First-principles data

Task: estimate the DFT-PBEsol result for a (100)-oriented surface of Sr2ZrTiO6 (I4/m, #87) (film 5.7 angstroms in thickness).
Answer: electron affinity 1.57 eV

Q: What does DFT-PBE give for a (111)-oriented surface of L12 PtCu3 (film 8.6 angstroms in thickness) (remark: doubtful)?
A: The density of states within about 0.2 eV of the Fermi level is 0.366 states/eV per atom.

Task: estimate the DFT-PBE result for TiTaSiGe (Pmmn, #59).
Answer: density 8.579 g/cm³, mean distance to the nearest neighbour 2.580 Å, lattice constant a 3.621 Å, lattice constant b 4.655 Å, lattice constant c 7.569 Å and mean distance from Ta to its 12 nearest neighbours 2.857 Å

Q: What does DFT (LDA) give for a (001)-oriented surface of Ni3Sn4 (C2/m, #12) (film 15.0 angstroms in thickness)?
A: The work function is 4.34 eV.

Q: What does rev-vdW-DF2 give for an isolated sheet of δ-gallium selenide (3 layers thick)?
A: The electron affinity is 4.41 eV.
When GaSe (phase not stated) is measured, the electron affinity is 3.35 eV.

Task: estimate the DFT (LDA) result for a (001)-oriented surface of Sc5N4P (I4/m, #87) (film 4.8 angstroms in thickness) (remark: doubtful: it includes the strain energy of another functional's geometry).
Answer: surface energy 0.95 J/m²

Q: What does PET-OMat-S+D3(BJ) (machine-learned potential) give for an isolated sheet of InGaTe2 (P63mc, #186) (3 layers thick)?
A: The cleavage energy is 0.31 J/m².

Task: estimate the DFT-PBE result for Mn2NiZn (P4/mmm, #123) (remark: doubtful: it includes the strain energy of another functional's geometry).
Answer: formation energy -0.02 eV per atom

Q: What does HSE06@PBE give for a (001)-oriented surface of Na4OBr2 (I4/mmm, #139) (film 7.3 angstroms in thickness)?
A: The calculated band gap is 3.77 eV.

Task: estimate the DFT-PBEsol result for Hf2ScN3 (Immm).
Answer: density of states within about 0.4 eV of the Fermi level 0.244 states/eV per atom, Drude plasma energy (mean over directions) 7.415 eV, resistivity times mean free path, ρλ (mean over directions) 9.055 10⁻¹⁶ Ω m² and energy of mixing from HfN and ScN in the Fm-3m structure -66.89 meV/atom

Task: estimate the r²SCAN+rVV10 result for an isolated sheet of B2O3 (boron oxide) (R-3c, #167) (3 layers thick).
Answer: mean distance to the nearest neighbour 1.367 Å, height between the outermost atoms 5.951 Å and mean spacing of the layers 2.965 Å

Q: What does DFT-PBE give for a neutral Sb-on-As antisite in Na2Zn2AsSb (P4mm) (24-atom cell)?
A: The density of states within about 0.4 eV of the Fermi level is 0.071 states/eV per atom.

Task: estimate the DFT-PBEsol result for an In_{Fe} center in Co3NiFe8 (Pm-3m, #221) (site fraction 1/16).
Answer: substitution energy -0.41 eV

Q: What does DFT-PBEsol give for a V_{Ti}^{0} center in rutile titanium dioxide (P42/mnm, #136) (-1% biaxial strain in the (001) plane, 48-atom supercell)?
A: The net spin moment of the cell is 2.096 μB and the largest spin moment on one atom is 0.736 μB.

Task: estimate the DFT-PBE result for the (11-20) surface of InGaPSb (R3m) (8.6 Å film).
Answer: surface energy 0.23 J/m²

Task: estimate the DFT-PBEsol result for a Nb_{Zr} center (site 1 of 2) in HfZr2GeO8 (Pm, #6) (site fraction 1/4).
Answer: substitution energy 3.14 eV